MnCoLi₂ (P4/mmm)
functional: HSE
remark: doubtful: the cell is unstable against strain in DFT
c11: 56.69 GPa
c12: 80.36 GPa
c13: 6.94 GPa
c33: 90.48 GPa
c44: 14.59 GPa

rock salt indium arsenide
functional: GGA-PBEsol
remark: doubtful
c11: 153.9 GPa

Na₂ScH₅ (P4/mmm)
functional: N12
remark: doubtful: the cell is unstable against strain in DFT
c11: 40.18 GPa
c12: 1.59 GPa
c13: 2.29 GPa
c33: 86.84 GPa
c44: -6.70 GPa

NiRhTe (F-43m)
functional: SevenNet-l3i5 (machine-learned potential)
c11: 109.5 GPa
c12: 127.9 GPa
c44: -62.64 GPa